{"formula": "lanthanum cerium actinium nitride (LaCe2AcN4)", "sg": "P2/m", "xc": "DFT-r2SCAN", "worst-axis resistivity scaling figure of merit ρ0 × λ [×10⁻¹⁶ Ω m²]": 49.6}
{"formula": "Ca2Ag2Ga", "sg": "Immm", "xc": "DFT-r2SCAN", "worst-axis resistivity scaling figure of merit ρ0 × λ [×10⁻¹⁶ Ω m²]": 37.8}
{"formula": "Al3AuCoNiZr3", "sg": "P-6", "xc": "DFT-r2SCAN", "worst-axis resistivity scaling figure of merit ρ0 × λ [×10⁻¹⁶ Ω m²]": 264}
{"formula": "NP3V5", "sg": "P6_3/mcm", "xc": "DFT-r2SCAN", "worst-axis resistivity scaling figure of merit ρ0 × λ [×10⁻¹⁶ Ω m²]": 25.2}
{"formula": "Hf8Si", "sg": "I4/mmm", "xc": "DFT-r2SCAN", "worst-axis resistivity scaling figure of merit ρ0 × λ [×10⁻¹⁶ Ω m²]": 17.9}
{"formula": "Fe3S4", "sg": "P-1", "xc": "DFT-r2SCAN", "worst-axis resistivity scaling figure of merit ρ0 × λ [×10⁻¹⁶ Ω m²]": 136, "spin polarization P of the electric current [%]": 29}
{"formula": "ordered Cu3Sn0.5Si0.5", "sg": "Pmm2", "xc": "DFT-r2SCAN", "worst-axis resistivity scaling figure of merit ρ0 × λ [×10⁻¹⁶ Ω m²]": 12.3}
{"formula": "Ni3Sn(PO4)4", "sg": "Pm", "xc": "r2SCAN+U", "worst-axis resistivity scaling figure of merit ρ0 × λ [×10⁻¹⁶ Ω m²]": 508, "spin polarization P of the electric current [%]": 100}
{"formula": "scandium titanium tantalum carbide (ScTiTa2C4)", "sg": "P2/m", "xc": "DFT-r2SCAN", "worst-axis resistivity scaling figure of merit ρ0 × λ [×10⁻¹⁶ Ω m²]": 14.0}
{"formula": "intermetallic Zr2Ir2Zn", "sg": "Immm", "xc": "DFT-r2SCAN", "worst-axis resistivity scaling figure of merit ρ0 × λ [×10⁻¹⁶ Ω m²]": 18.2}
{"formula": "copper indium tin sulfide (CuIn4SnS8)", "sg": "R3m", "xc": "DFT-r2SCAN", "worst-axis resistivity scaling figure of merit ρ0 × λ [×10⁻¹⁶ Ω m²]": 74.6}
{"formula": "intermetallic Co2ZnGa", "sg": "I4/mmm", "xc": "DFT-r2SCAN", "worst-axis resistivity scaling figure of merit ρ0 × λ [×10⁻¹⁶ Ω m²]": 16.2}
{"formula": "molybdenum iridium boride (Mo2IrB2)", "sg": "Immm", "xc": "DFT-r2SCAN", "worst-axis resistivity scaling figure of merit ρ0 × λ [×10⁻¹⁶ Ω m²]": 14.3}
{"formula": "Sr2Ni3RhAs4", "sg": "P-4m2", "xc": "DFT-r2SCAN", "worst-axis resistivity scaling figure of merit ρ0 × λ [×10⁻¹⁶ Ω m²]": 47.3}
{"formula": "yttrium scandium arsenide (Y2ScAs2)", "sg": "P4/mbm", "xc": "DFT-r2SCAN", "worst-axis resistivity scaling figure of merit ρ0 × λ [×10⁻¹⁶ Ω m²]": 28.9, "spin polarization P of the electric current [%]": 34}
{"formula": "intermetallic Ti2CrPd9", "sg": "P4/mmm", "xc": "DFT-r2SCAN", "worst-axis resistivity scaling figure of merit ρ0 × λ [×10⁻¹⁶ Ω m²]": 39.9}
{"formula": "zirconium niobium aluminum carbide (Zr3NbAl2C2)", "sg": "P3m1", "xc": "DFT-r2SCAN", "worst-axis resistivity scaling figure of merit ρ0 × λ [×10⁻¹⁶ Ω m²]": 28.5}
{"formula": "Mg4TaRh5", "sg": "P4/mmm", "xc": "DFT-r2SCAN", "worst-axis resistivity scaling figure of merit ρ0 × λ [×10⁻¹⁶ Ω m²]": 23.1}
{"formula": "silver bismuth tin selenide (AgBi2SnSe5)", "sg": "Cmc2_1", "xc": "r2SCAN+rVV10", "worst-axis resistivity scaling figure of merit ρ0 × λ [×10⁻¹⁶ Ω m²]": 156}
{"formula": "Nb12AlSn3", "sg": "Pmmm", "xc": "DFT-r2SCAN", "worst-axis resistivity scaling figure of merit ρ0 × λ [×10⁻¹⁶ Ω m²]": 13.5}
{"formula": "titanium vanadium ruthenium boride (TiV2Ru5B2)", "sg": "P4/mbm", "xc": "DFT-r2SCAN", "worst-axis resistivity scaling figure of merit ρ0 × λ [×10⁻¹⁶ Ω m²]": 89.5}
{"formula": "intermetallic Ba2Cu4Zn5", "sg": "C2/m", "xc": "DFT-r2SCAN", "worst-axis resistivity scaling figure of merit ρ0 × λ [×10⁻¹⁶ Ω m²]": 22.5}
{"formula": "La8IrAg2", "sg": "C2/m", "xc": "DFT-r2SCAN", "worst-axis resistivity scaling figure of merit ρ0 × λ [×10⁻¹⁶ Ω m²]": 32.4, "spin polarization P of the electric current [%]": 3}
{"formula": "intermetallic Ti3Ni2Pd", "sg": "P4/mmm", "xc": "DFT-r2SCAN", "worst-axis resistivity scaling figure of merit ρ0 × λ [×10⁻¹⁶ Ω m²]": 76.3}